First-principles data

Nb<sub>2</sub>Te [P4/nmm, tetragonal] was studied in HSE06+D3(BJ), where its density of states within about 0.4 eV of the Fermi level equals 0.540 states/eV per atom.
Within PET-OMat-S (machine-learned potential), Cr replacing Si (CrSi) in wurtzite-stannite ZnCu<sub>2</sub>SiSe<sub>4</sub> (1 of 4 replaced) is found to have a substitution energy of 0.57 eV.
Within BLYP+D3, ordered Hg<sub>0.5</sub>Zn<sub>0.5</sub>Se [Pna2<sub>1</sub>, orthorhombic] (remark: doubtful: it includes the strain energy of another functional's geometry) is found to have a formation energy of -0.47 eV per atom.
The (111) surface of TmAl3 [Pm-3m] (7.2 Å film) was studied in r²SCAN (remark: doubtful: the cell isn't fully relaxed), where its surface energy equals 1.36 J/m².
Within rVV10, the neutral Nb vacancy (VNb) in WNb<sub>2</sub>TaS<sub>8</sub> [Imm2, orthorhombic] (24-atom supercell, elemental reference states) is found to have a formation energy of 5.21 eV.
AlMnY<sub>3</sub>PS<sub>6</sub> [P1, triclinic] (well-separated dopants) was studied in HSE12 (remark: not the ground state), where its calculated widest gap near the Fermi level equals 1.005 eV, its calculated gap between filled and empty levels equals 1.005 eV, its net spin moment of the cell equals 8 μB and its largest spin moment on one atom equals 4.128 μB.
Within r2SCAN+D3(BJ)-ATM, ordered Mg<sub>0.25</sub>Zn<sub>0.75</sub>Se<sub>0.5</sub>Te<sub>0.5</sub> [Cm, monoclinic] (remark: doubtful) is found to have a mean electronic relative permittivity of 6.540 and a long-wavelength refractive index (mean over directions) of 2.557.
ordered InGaTe<sub>1.5</sub>S<sub>1.5</sub> [Cm, monoclinic] was studied in rev-vdW-DF2, where its onset of strong absorption (10 per μm) equals 1.548 eV, its reflectance at 589 nm equals 36.23 %, its refractive index at 589 nm equals 3.738, its extinction coefficient at 589 nm equals 1.000 and its refractive index at 193 nm equals 1.411.